Computed values

Task: estimate the DFT (r2SCAN) result for an ideal fcc Ir crystal (uniaxial tension normal to (331) at 0 K, lateral lattice fixed, no shear, minimal cell (slip suppressed)).
Answer: average of the two in-plane normal stresses at the normal-stress maximum, tension positive 26.2 GPa